{"formula": "H-terminated Si0.5Ge0.5(100)-(2×1) with one H per dimer atom", "case": "etch step (*Ge)2(*SiH)Ge• + FNO(g) → (*Ge)2(*SiH)GeF + NO(g) (the dangling bond taking F from FNO), A_cell = 1.22 nm²", "xc": "r²SCAN+rVV10", "remark": "not checked against measurements; one random arrangement of the alloy", "reaction energy (from the separated reactants to the adsorbed products, before desorption) [eV]": -2.16}